Computed values

- AlIr (Pm-3m, #221), free-standing (110) nanofilm (thickness 1.06 nm), 5 atomic layers, with 7.9 H atoms/nm² adsorbed in an ordered layer on the top face, 300 K, current along [001]: PBEsol + non-self-consistent spin-orbit coupling on rescaled r2SCAN geometries (remark: not checked against measurements) ballistic conductance per unit width at E − EF = -0.2 eV 9.50 G₀/nm, ballistic conductance per unit width at E − EF = -0.1 eV 8.82 G₀/nm, ballistic conductance per unit width at E − EF = +0.1 eV 8.12 G₀/nm, ballistic conductance per unit width at E − EF = +0.2 eV 7.19 G₀/nm
- gaseous Cr(PF3)3, name: tris(trifluorophosphine)chromium: ωB97M-V without VV10//ωB97X-D3(BJ) (remark: not checked against measurements; a ground state's spin is unsure) mean static electronic polarizability ⟨α⟩ 18.4 Å³
- Si(100)-(2×1), with one H on each dimer atom, Mo atom (in ClMoO2; bonded to 2 O and Cl, and to Si of the surface) of the adsorbed product of the step Si-H* + MoO2Cl2 → Si-MoO2Cl* + HCl, coverage 0.85 per nm²: PBEsol ΔSCF on r2SCAN+rVV10 geometries (remark: its lab check passed, but had no case like this; its calibration, in a metal, may not carry over; the product may have lower forms; less sure, as electrons probably drifted into a level that the hole pulls down; functionals disagree widely; less sure for a transition metal in a compound) Mo 3d5/2 binding energy (referenced to the vacuum level of the adsorbate-free surface, calibrated to one measured line) 235.01 eV
- reaction 3/2 MoSi2(s) + MoO2Cl2(g) → 1/2 Mo5Si3(s) + SiO2(s) + 1/2 SiCl4(g): optB88-vdW//rev-vdW-DF2 (remark: this method missed its lab check, putting depositions too far uphill) electronic energy change of the reaction, ΔE -4.54 eV, Gibbs free energy of reaction at 200 °C and 1 bar partial pressure of each gas -3.86 eV, Gibbs free energy of reaction at 300 °C and 1 bar partial pressure of each gas -3.73 eV, Gibbs free energy of reaction at 400 °C and 1 bar partial pressure of each gas -3.61 eV
- bare CoSi2(111), ending in a Si-Co-Si trilayer, Si atom (in F3Si; bonded to 3 F, and to Co of the surface) of reacted SiF4 (split into F3Si (on Co) and F (on Si)), coverage 0.91 per nm²: RPBE ΔSCF on r2SCAN+rVV10 geometries (remark: not checked against measurements; other products may be lower) Si 2p3/2 CLS relative to Si coordinated to 4 F in an isolated SiF4 molecule, with the pre-adsorption surface work function added -5.09 eV
- clean Mo(110), S atom (in C2H5S; bonded to C, and to 3 Mo of the surface) of the adsorbed product of the step EtSH → SEt* + H* (EtSH dissociates at a bond to H), coverage 0.89 per nm²: r2SCAN on r2SCAN+rVV10 geometries (remark: the product may have lower forms) Bader effective charge of sulfur in the ground state -0.69 e, S Bader charge (core-hole state, incl. hole charge) -0.57 e, adsorbate Bader electron gain in the core-hole state (overstates charge transfer) 0.76
- amorphous In-Ga oxide (In:Ga = 3:1), O atom (bonded to 4 In; 2.55 Å from the defect) at an O vacancy holding one H (charge +1; as H on metal; the missing O was bonded to 4 In; nearest metals In at 2.0 Å, In at 2.4 Å, In at 2.5 Å, In at 2.6 Å and In at 3.2 Å): LAK on r2SCAN geometries (remark: such values missed their lab check; a learned potential made the glass) ¹⁷O C_Q 3.31 MHz
- amorphous Al2O3 with 7.2 OH per nm², MoCl5 adsorbed on a full inhibitor layer of butanoic acid (bound by nPrCOOH + OH* → C4H7O2* + H2O; 4.5 per nm²), 1.11 nm² cell, gas at 10 Pa: transition-state theory on r2SCAN+rVV10 (remark: not checked against measurements; one patch of a glass that a learned potential made; the slab has a lower form; with estimated vibrations) log₁₀ of the equilibrium fractional surface coverage of the undissociated molecule at 400 °C, reactions excluded -9.3
- dipolar dissociation (DD) channel e⁻ + SiFCl2Br → Cl⁻ + [SiFClBr]⁺ + e⁻ (gas phase): ωB97M-V//ωB97X-D3(BJ) (remark: not checked against measurements) thermochemical threshold at 0 K 9.16 eV
- α-cristobalite SiO2(101) with 4.9 F per nm², etch step (*O)2SiF2 + CF2(g) → (*O)SiF2-CF2-*O (CF2 inserting into the Si-O back bond; once the site has reacted with 1 HF), 1.63 nm² cell: r2SCAN+rVV10 final-state length of the newly formed Si–C bond 1.90 Å, final-state length of the newly formed O–C bond 1.35 Å
- monoclinic P21/c ZrO2 doped with 12.5% Ti on the cation sites, stress-free, one quasi-random Zr28Ti4O64 cell: DFT-r2SCAN (remark: not checked against measurements) pseudocubic short-axis length 5.112 Å, pseudocubic lattice parameter bpc, with apc ≤ bpc ≤ cpc 5.184 Å, maximum pseudocubic lattice parameter 5.309 Å
- Mn-doped polar orthorhombic HfO2 (Pca2₁) with Mn on 6.25% of cation sites and charge-compensating vacancies on 3.12% of O sites, stress-free, one quasi-random Hf30Mn2O62 cell, uniform polarization reversal with the polar and spacer layers swapping roles: DFT-PBEsol (remark: the same calculation in r2SCAN+rVV10 missed its lab check; real films switch at far lower fields) intrinsic Ec from the steepest slope of the path (forward) 14.0 MV/cm, theoretical intrinsic coercivity from the steepest slope of the polarization-reversal path, backward 8.9 MV/cm
- Cu at the (11-22)[1-100] symmetric tilt grain boundary in hcp Ru, substituting on the most compressed Ru site, one solute atom per 0.95 nm²: DFT-r2SCAN (remark: this method missed its lab check) dopant or impurity segregation energy, bulk Ru substitutional site as zero (negative if trapped) -0.19 eV
- Ga2O3 (amorphous), O atom (neighbours Ga at 1.86 Å (which has 4 O), Ga at 1.89 Å (5 O), Ga at 1.94 Å (5 O)), defect-free, quenched sample 1: LAK ΔSCF on r2SCAN geometries (remark: not checked against measurements; a learned potential made the glass) XPS chemical shift ΔEb of the O 1s level relative to its mean in the defect-free film 0.39 eV
- ZnO (wurtzite), Al content 12.5% of cation sites, compensating cation vacancies 6.25% of cation sites, stress-free, one quasi-random Zn39Al6O48 cell, single domain: DFT-HSE06 (remark: not checked against measurements) e33 1.18 C m⁻², e31 -0.55 C m⁻², e15 -0.39 C m⁻², e31,eff of a substrate-clamped thin film -1.10 C m⁻²
- SiH2(NEt2)2 adsorbed on bare monoclinic HfO2(-111), coverage 0.57 per nm², intact: HSE06-D3//r2SCAN+rVV10 (remark: not checked against measurements) binding energy to the surface (negative if bound) -2.38 eV
- wurtzite-structure AlN with 25% of its cation sites occupied by Sc, (0001) film at -2% biaxial strain, one quasi-random Al36Sc12N48 cell: r2SCAN+rVV10 mean Bader charge on Al atoms 2.50 e, mean Bader charge on Sc atoms 1.87 e, mean Bader charge on N atoms -2.34 e
- a single Al adatom on bare β-Si3N4(0001), unreacted with the surface: HSE06+D3(BJ)//r2SCAN+rVV10 (remark: the same calculation in r2SCAN+rVV10 missed its lab check; the program warned about an electronic state; the surface is metastable, as it has a lower form) single-atom adsorption strength relative to the gas-phase atom (higher = more strongly bound) 5.10 eV
- a-HfO2/a-SiO2 stack, Si atom (bonded to 4 O at 1.58 to 1.71 Å; 3.1 Å from the defect's centre; 0.4 Å into the amorphous SiO2 from the interface) at interstitial H (charge +1; 2.3 Å into the amorphous SiO2 from the interface) in a stack: PBEsol ΔSCF on HSE06 geometries (remark: atoms' shifts narrowly missed their lab check; one small model of the interface; includes a wider rearrangement of the stack; atoms move off their sites; the frozen core made Si's shifts 12% too large in test molecules) Si 2p binding energy shift relative to the average inside the defect-free amorphous SiO2 -0.05 eV, initial-state contribution to the Si 2p core-level shift relative to the mean line position inside defect-free amorphous SiO2 0.37 eV, core-hole screening part of the silicon 2p XPS peak shift from the mean position inside the defect-free amorphous SiO2 layer -0.42 eV
- gaseous Bi(OtBu)3, name: tris(tert-butoxo)bismuth: binary-encounter-Bethe (BEB) theory on Hartree-Fock orbitals with an ωB97M-V threshold (remark: not checked against measurements) total electron ionization (EI) cross-section maximum 39.3 Å², position of the maximum in the electron ionisation cross-section 78 eV
- reaction 2 Ta(CH3O)5(g) + 11 [Al(CH3)2Cl]2(g) → Ta2Al(s) + 10 Al(CH3O)(CH3)2(g) + 11 Al(CH3)Cl2(g) + 13 CH3(g): r2SCAN+rVV10//rev-vdW-DF2 (remark: this method missed its lab check, putting depositions too far uphill) electronic energy change of the reaction, ΔE 37.47 eV, Gibbs free energy of reaction at 200 °C and 1 bar partial pressure of each gas 18.92 eV, Gibbs free energy of reaction at 300 °C and 1 bar partial pressure of each gas 15.47 eV, Gibbs free energy of reaction at 400 °C and 1 bar partial pressure of each gas 12.07 eV
- amorphous phase of NbN, without spin: RPBE on rescaled r2SCAN cells (remark: not checked against measurements; a learned potential made the glass) volumetric mass density 7.30 g/cm^3
- gas-phase reaction Zr(MeCp)(NMe2)3 → Zr(MeCp)(NMe2)2 + NMe2: r2SCAN-D4//PBE0-D3(BJ) (remark: not checked against measurements) bond dissociation enthalpy at 298 K 324.1 kJ mol⁻¹
- MoO2(HPO4)(OH)(H2O)2⁻ (aq), distorted octahedral, singlet, ligand bound by 1 phosphoryl O, protonated at phosphoryl O; ligand, in any protonation state: phosphate: B3LYP-D4/C-PCM with no outer waters bond length from Mo to the ligand's phosphoryl O 1.965 Å, bond distance between molybdenum and the oxo oxygen 1.705 Å, r(Mo-OH) 1.920 Å, distance from Mo to the nearest coordinated water oxygen 2.358 Å, greatest molybdenum–oxygen bond length to an aqua ligand 2.378 Å
- amorphous Ga-Zn-O with Ga:Zn = 1:1, H atom (neighbours Zn at 1.66 Å (which has 3 O), Zn at 1.68 Å (3 O); nearest O at 2.45 and 2.49 Å) at an O vacancy holding one H (charge 0; as H on metal; the missing O was bonded to 1 Ga and 3 Zn; nearest metals Zn at 2.0 Å, Zn at 2.0 Å, Ga at 2.0 Å, Zn at 2.1 Å and Zn at 3.6 Å): DFT-r2SCAN (remark: not checked against measurements; a learned potential made the glass; this form is never the stable one in HSE06) ¹H isotropic hyperfine coupling constant 3.3 MHz, smallest-magnitude principal value of the ¹H hyperfine tensor 2.2 MHz, ¹H A-tensor principal value (middle by absolute value) 2.5 MHz, principal ¹H hyperfine coupling constant of greatest magnitude 5.2 MHz
- gaseous SiMeBr2, name: dibromo(methyl)silicon: ωB97M-V//ωB97X-D3(BJ) (remark: not checked against measurements) vertical ionization potential 8.16 eV, IP_ad 7.05 eV, vertical electron affinity 1.56 eV, adiabatic electron affinity (AEA) 2.49 eV, VDE (anion) 3.19 eV
- isolated Cd⁰–Hg⁰ atom pair, lowest electronic state found, positive if the Hg end is positive: scalar-relativistic r2SCAN dipole moment at a separation of 2.6 Å 0.24 D, dipole moment at a separation of 2.8 Å 0.18 D, dipole moment at a separation of 3 Å 0.12 D
- bixbyite In2O3 (Ia-3, #206), manganese-on-indium substitution, in its lowest form at each charge: DD-r2SCAN (remark: not checked against measurements) relaxation volume in charge state 0 -5.7 Å³
- reaction Co(cyclo[CCHCHCHCH])* → Co* + cyclo[CCHCHCHCH]* on Co/Si-terminated CoSi(100) precovered with 15.4 Si per nm², 1.17 nm² cell: optB88-vdW//rev-vdW-DF2 (remark: the same calculation in rev-vdW-DF2 missed its lab check on clean surfaces' barriers; the barrier may be too high, as the path starts above the reactants' lowest state; the saddle has no imaginary mode on a rigid slab; the clean surface's value is doubtful) TS energy shift, covered minus clean surface, gas-referenced -0.75 eV
- wz-AlN:Y (8.33 at.% of cations) with Y in unbroken [0001] columns, stress-free, Al44Y4N48 cell, single domain: DFT-HSE06 (remark: not checked against measurements) elastic constant C11 361 GPa, elastic constant C12 142 GPa, elastic constant C13 111 GPa, elastic constant C33 351 GPa, elastic constant C44 109 GPa
- N on O's site in amorphous InGaZnO4 of low density (4.75 g/cm³), at an O site originally bonded to In at 2.11 Å, In at 2.14 Å, In at 2.26 Å, Fermi level at the conduction band minimum, against ½N2 and ½O2: DFT-HSE06 (remark: a learned potential made the glass; not checked against measurements, and a related check on crystals missed; one site in one model) energy required to form the defect in charge state +1 5.56 eV, energy required to form the defect in charge state -1 3.85 eV
- isolated Zn⁰–W⁰ atom pair, lowest electronic state found: scalar-relativistic r2SCAN highest occupied molecular orbital (HOMO) energy at r = 0.35 Å -5.64 eV, highest occupied molecular orbital (HOMO) energy at r = 0.4 Å -6.56 eV, highest occupied molecular orbital (HOMO) energy at r = 0.45 Å -5.87 eV, highest occupied molecular orbital (HOMO) energy at r = 0.5 Å -5.22 eV, highest occupied molecular orbital (HOMO) energy at r = 0.6 Å -4.17 eV, highest occupied molecular orbital (HOMO) energy at r = 0.7 Å -4.86 eV